DFT-PBEsol predicts that a Cl-on-As substitution (ClAs) in GaAs (neutral, Cl relaxed off the site) (remark: rough, as an atom is too loosely held to be harmonic) has a stretching force constant between Cl and Ga (the 2 nearest Ga among the neighbors of Cl and of its starting site) of 1.8 eV/Å² and a stretching force constant between Cl and Ga (the 3rd to 4th nearest Ga among the neighbors of Cl and of its starting site) of 0.7 eV/Å².